Simulation summary

compound, case, method, remark, result
amorphous In-Zn oxide (In:Zn = 1:1), "In atom (bonded to 5 O; 3.18 Å from the defect) at interstitial H (charge -1; as a hydroxyl; nearest metals In at 2.5 Å, In at 2.7 Å, In at 2.8 Å, In at 2.8 Å and In at 3.1 Å)", r2SCAN, "such values missed their lab check, which had only other elements; a learned potential made the glass; it may ionize in a larger cell; metals trap two of the electrons, and in HSE06 such forms are almost never as stable as charge +1", C_Q(¹¹⁵In) -77 MHz; quadrupolar asymmetry parameter η_Q 0.31
clean Ru(0001), "band of the rock of CH3 bonded to O (2 modes per cell) at the reacting site before the step OMe* → O* + CH3* (earlier: OMe is adsorbed alone), simulation cell of 1.0 nm²", rev-vdW-DF2, not checked against measurements, surface-normal component of the infrared intensity per cell 0.0 km/mol